Calculations on Ce₃Al₄Si₆ (#164) with r2SCAN yield a magnetic moment of 0.24 μ_B/atom.
With r2SCAN, we obtain for La2ScPt3Ga4 (P-4m2) a V_zz(La) of 10.6 ×10²¹ V/m², a η of the EFG at La of 0.60, a magnitude of the La quadrupole coupling constant of 52.7 MHz, a position of the highest-frequency peak in the lanthanum NQR spectrum of 10.9 MHz, a V_zz(Sc) of 0.88 ×10²¹ V/m² and a η of the EFG at Sc of 0.00.
Calculations on Rh2Ga (P63/mmc) with r2SCAN yield a shortest Rh–Ga bond length of 2.48 Å and a closest Rh–Rh contact distance of 2.60 Å.
Calculations on Hf₂CrIr (#123) with r2SCAN yield a local magnetic moment on Hf of -0.15 μB, a local magnetic moment on Cr of 1.49 μB and a local magnetic moment on Ir of 0.05 μB.
With r2SCAN, we obtain for MgRh₅Ga₄ (#123) a compression modulus of 187 GPa.
Calculations on La₂Pd₃Zn₄Al (#115) with r2SCAN yield a shortest Pd–Zn bond length of 2.57 Å, a shortest Zn–Al bond length of 2.58 Å and a shortest La–Pd bond length of 3.20 Å.
With HSE06, we obtain for CaRh3O4 (Pm-3n) a max. abs. magnetic moment per Rh atom (within atomic spheres) of 0.47 μB.
Calculations on Ca₅Si₂As (#140) with r2SCAN yield an interstitial electron count per f.u. of 0.36.
With r2SCAN, we obtain for NiPt₁₂In₃ (#123) a mean atomic volume of 15.7 Å^3/atom.
Calculations on Na3CrRh2Se6 (C2/m) with HSE06 yield a calculated E_g^dir of 1.86 eV.
With r2SCAN+U+rVV10, we obtain for KCuPuBr₆ (#15) a mean atomic volume of 32.8 Å^3/atom.
With r2SCAN+rVV10, we obtain for C₁₃H₁₃F₃O₂ (#2) an E_f of -0.42 eV per atom.